Computed values

C_i near the SiO₂/4H-SiC interface, polar (0001) and (000-1) faces, 6.1 Å into the 4H-SiC from interface 2, the C face, (000-1), of 4H-SiC against SiO2, bonded to 1 C + 2 Si at charge +2, bonded to 4 Si at charge -2 by HISS (remark: one site in one model; shallow levels aren't counted; a lower state of another sort isn't counted; the defect moves or rebonds away from this site) -> stable charge with the Fermi level at the VBM of 4H-SiC 2 e, stable charge with the Fermi level at the CBM of 4H-SiC -2 e